First-principles data

G0W0 from r²SCAN gives Sn3In in Pm-3m a lifetime of electrons at 2 eV by G0W0 of 10.0 fs, an inelastic mean free path of electrons at 2 eV by G0W0 of 12.8 nm, an inelastic mean free path of electrons at 5 eV by G0W0 of 2.6 nm, a lifetime of holes at 2 eV by G0W0 of 8.3 fs and an inelastic mean free path of holes at 2 eV by G0W0 of 10.7 nm.
G0W0 from r²SCAN gives InPd in Pm-3m a lifetime of electrons at 2 eV by G0W0 of 16.4 fs, an inelastic mean free path of electrons at 2 eV by G0W0 of 15.3 nm, an inelastic mean free path of electrons at 5 eV by G0W0 of 4.5 nm, a lifetime of holes at 2 eV by G0W0 of 12.3 fs and an inelastic mean free path of holes at 2 eV by G0W0 of 6.7 nm.
G0W0 from r²SCAN gives PtAu3H in P3m1 a lifetime of electrons at 2 eV by G0W0 of 12.8 fs, an inelastic mean free path of electrons at 2 eV by G0W0 of 15.2 nm, an inelastic mean free path of electrons at 5 eV by G0W0 of 3.3 nm, a lifetime of holes at 2 eV by G0W0 of 12.7 fs and an inelastic mean free path of holes at 2 eV by G0W0 of 3.7 nm.
G0W0 from r²SCAN gives Zn2HgCu2 in I4/mmm a lifetime of electrons at 2 eV by G0W0 of 21.7 fs, an inelastic mean free path of electrons at 2 eV by G0W0 of 26.8 nm, an inelastic mean free path of electrons at 5 eV by G0W0 of 5.3 nm, a lifetime of holes at 2 eV by G0W0 of 20.6 fs and an inelastic mean free path of holes at 2 eV by G0W0 of 15.6 nm.
G0W0 from r²SCAN predicts that AcBaH4 in P4/mmm has a lifetime of electrons at 2 eV by G0W0 of 2.7 fs, an inelastic mean free path of electrons at 2 eV by G0W0 of 1.0 nm and an inelastic mean free path of electrons at 5 eV by G0W0 of 0.5 nm.
G0W0 from r²SCAN predicts that Ni3SeS2 in Imm2 (start: r²SCAN) has a lifetime of electrons at 2 eV by G0W0 of 1.7 fs, an inelastic mean free path of electrons at 2 eV by G0W0 of 0.6 nm, a lifetime of holes at 2 eV by G0W0 of 2.5 fs, an inelastic mean free path of holes at 2 eV by G0W0 of 0.2 nm and an inelastic mean free path of electrons at 5 eV by G0W0 of 1.7 nm.
G0W0 from r²SCAN predicts that ScGe3 in Cmcm (start: r²SCAN) has a lifetime of electrons at 2 eV by G0W0 of 17.2 fs, an inelastic mean free path of electrons at 2 eV by G0W0 of 7.6 nm, a lifetime of holes at 2 eV by G0W0 of 9.3 fs, an inelastic mean free path of holes at 2 eV by G0W0 of 6.5 nm and an inelastic mean free path of electrons at 5 eV by G0W0 of 1.2 nm.
G0W0 from r²SCAN predicts that TiWN2 in P4/mmm has a lifetime of electrons at 2 eV by G0W0 of 3.0 fs, an inelastic mean free path of electrons at 2 eV by G0W0 of 0.9 nm, an inelastic mean free path of electrons at 5 eV by G0W0 of 0.6 nm, a lifetime of holes at 2 eV by G0W0 of 4.0 fs and an inelastic mean free path of holes at 2 eV by G0W0 of 3.7 nm.
G0W0 from r²SCAN predicts that Cu4CaP2 in R-3m has a lifetime of electrons at 2 eV by G0W0 of 10.8 fs, an inelastic mean free path of electrons at 2 eV by G0W0 of 4.8 nm, an inelastic mean free path of electrons at 5 eV by G0W0 of 1.5 nm, a lifetime of holes at 2 eV by G0W0 of 7.8 fs and an inelastic mean free path of holes at 2 eV by G0W0 of 2.6 nm.
G0W0 from r²SCAN predicts that BiTe in Fm-3m has a lifetime of electrons at 2 eV by G0W0 of 4.6 fs, an inelastic mean free path of electrons at 2 eV by G0W0 of 6.9 nm, an inelastic mean free path of electrons at 5 eV by G0W0 of 2.7 nm, a lifetime of holes at 2 eV by G0W0 of 14.1 fs and an inelastic mean free path of holes at 2 eV by G0W0 of 11.4 nm.
G0W0 from r²SCAN predicts that AlGa2Hf in P4/mmm has a lifetime of electrons at 2 eV by G0W0 of 9.1 fs, an inelastic mean free path of electrons at 2 eV by G0W0 of 5.7 nm, an inelastic mean free path of electrons at 5 eV by G0W0 of 1.5 nm, a lifetime of holes at 2 eV by G0W0 of 13.8 fs and an inelastic mean free path of holes at 2 eV by G0W0 of 10.7 nm.
G0W0 from r²SCAN predicts that TaAu2 in I4/mmm has a lifetime of electrons at 2 eV by G0W0 of 2.5 fs, an inelastic mean free path of electrons at 2 eV by G0W0 of 1.1 nm, an inelastic mean free path of electrons at 5 eV by G0W0 of 1.1 nm, a lifetime of holes at 2 eV by G0W0 of 6.2 fs and an inelastic mean free path of holes at 2 eV by G0W0 of 3.7 nm.
G0W0 from r²SCAN gives Pt2PdBa6 in P-3m1 (start: r²SCAN) a lifetime of electrons at 2 eV by G0W0 of 3.1 fs, an inelastic mean free path of electrons at 2 eV by G0W0 of 0.6 nm, a lifetime of holes at 2 eV by G0W0 of 7.4 fs, an inelastic mean free path of holes at 2 eV by G0W0 of 1.6 nm and an inelastic mean free path of electrons at 5 eV by G0W0 of 0.3 nm.
G0W0 from r²SCAN gives InCd2Ag3 in P-3m1 (start: r²SCAN) a lifetime of electrons at 2 eV by G0W0 of 19.2 fs, an inelastic mean free path of electrons at 2 eV by G0W0 of 25.4 nm, a lifetime of holes at 2 eV by G0W0 of 14.5 fs, an inelastic mean free path of holes at 2 eV by G0W0 of 18.0 nm and an inelastic mean free path of electrons at 5 eV by G0W0 of 4.9 nm.
G0W0 from r²SCAN predicts that rock-salt ZrN has a lifetime of electrons at 2 eV by G0W0 of 7.7 fs, an inelastic mean free path of electrons at 2 eV by G0W0 of 7.2 nm, an inelastic mean free path of electrons at 5 eV by G0W0 of 1.6 nm, a lifetime of holes at 2 eV by G0W0 of 6.2 fs and an inelastic mean free path of holes at 2 eV by G0W0 of 5.7 nm.
G0W0 from r²SCAN gives MoHS in R3m a lifetime of electrons at 2 eV by G0W0 of 3.3 fs, an inelastic mean free path of electrons at 2 eV by G0W0 of 1.0 nm, an inelastic mean free path of electrons at 5 eV by G0W0 of 0.4 nm, a lifetime of holes at 2 eV by G0W0 of 4.8 fs and an inelastic mean free path of holes at 2 eV by G0W0 of 0.8 nm.